| Compound | Symmetry | Functional | Colour parameter L* | CIELAB a* | Yellowness (b*) | Colour coordinate C* (CIELAB) |
|---|---|---|---|---|---|---|
| cubic Sc-Hf compound Sc7Hf | Fm-3m, no. 225 | r2SCAN | 76 | 3 | 8 | 8 |
| monoclinic La6Te3SeS2 | C2/m, no. 12 | r2SCAN+rVV10 | 50 | 16 | -1 | 16 |